formula  space group  system  theory  remark  result
Sc3CoGa3Ge2  P31m  -  r²SCAN  -  lattice constant a 6.633 Å; lattice constant c 3.941 Å
Rh$_4$CuNiAl$_6$  C2/m, no. 12  -  PET-OMat-S (machine-learned potential)  -  bulk modulus 167 GPa
ε-CoSi  -  Cu substituting for Si, substituted fraction x = 1/16  r2SCAN+rVV10  -  substitution energy 1.68 eV
Y3Fe2Co6Ni  C2/m  neutral Y vacancy (16-fold site), 36-atom cell  r²SCAN  -  mean outward shift of the defect site's first shell of neighbours -0.046 Å; largest shift of a host atom 0.559 Å
SnGe$_2$  Cm, no. 8  As substituting for Ge (site 6 of 8), substituted fraction x = 1/24  PBEsol  -  density of states within about 0.4 eV of the Fermi level 0.194 states/eV per atom
TlCuS  P4/nmm, no. 129  2D sheet, 1-layer slab  HSEsol  -  ionization energy 3.69 eV
NiGeO3  R-3  (0001) surface, 13.6 Å film  HSE06  -  electron affinity 2.16 eV
Nb9SeS8  R3m  close pair  SCAN+rVV10  doubtful: it includes the strain energy of another functional's geometry  interaction energy of the pair (negative for attraction) -0.104 eV
Mg$_2$AuGaSe$_4$  I$\bar{4}$2m, no. 121  -  HSE06  -  computed widest gap near the Fermi level 1.885 eV; computed gap between filled and empty levels 1.885 eV
NaCl-type ScAs(001) surface  -  16.2 Å thick film  HSE06  -  density of states within about 0.2 eV of the Fermi level 0.055 states/eV per atom
U2Sb2BiAs  P-4m2  -  mBEEF  doubtful: the cells may be in different spin or electronic states, so their differences needn't come from the stated change  density of states within about 0.4 eV of the Fermi level 1.341 states/eV per atom; spin polarisation near the Fermi level 67.13 %; largest spin moment on one atom 1.986 μB
YbRu$_2$Si$_2$(100) surface  I4/mmm, no. 139  6.2 Å thick film  BEEF-vdW  doubtful  density of states within about 0.2 eV of the Fermi level 0.555 states/eV per atom
BaIrSnGe  P4/nmm  (100) surface, 6.3 Å film  HSE06  doubtful  density of states within about 0.2 eV of the Fermi level 0.363 states/eV per atom
In$_4$GaAs$_2$Sb$_3$(100) surface  I$\bar{4}$m2, no. 119  8.9 Å thick film  HSE06  -  ionization energy 4.84 eV
BaAl4Se7  Pc  neutral Al vacancy (site 1 of 4), 24-atom cell, from the pure elements  vdW-DF2  doubtful: it includes the strain energy of another functional's geometry  formation energy 3.79 eV
CsZnBr$_3$(110) surface  C2/m, no. 12  7.7 Å thick film  HSE12s  -  computed band gap 5.26 eV
ZrPt$_6$Ag  P4/mmm, no. 123  -  PBEsol  -  elastic constant C33 325.9 GPa; elastic constant C44 106.3 GPa; Poisson's ratio (Hill average) 0.339
CdAs$_2$  I4$_1$22, no. 98  -  rVV10  -  computed gap between filled and empty levels 0.136 eV
Y$_3$Au$_2$Ag$_3$  P31m, no. 157  neutral interstitial C atom, 24 atoms per supercell  r2SCAN+SOC  -  density of states within about 0.4 eV of the Fermi level 0.513 states/eV per atom
TaNiSi(11$\bar{2}$0) surface  R$\bar{3}$m, no. 166  7.7 Å thick film  HSE06  -  computed band gap 0.00 eV
CrRh$_4$  -  thin film exposing the (110) face, ≈13-Å-thick layer, film plane {210} in the underlying cubic frame  LDA  -  net magnetic moment 0.12 μB/atom
VW2Cr3  P4/mmm  (110) surface, 4.2 Å film  PBEsol  -  density of states within about 0.2 eV of the Fermi level 1.493 states/eV per atom
TaIr$_2$(101) surface  I4$_1$/amd, no. 141  7.7 Å thick film  PET-OMat-S (machine-learned potential)  -  surface energy 2.91 J/m2
Ba$_2$YCu$_4$O$_8$ (Y124)  -  Li substituting for Cu (site 1 of 2), 12.5% Li-doped  r²SCAN  -  density of states within about 0.4 eV of the Fermi level 0.265 states/eV per atom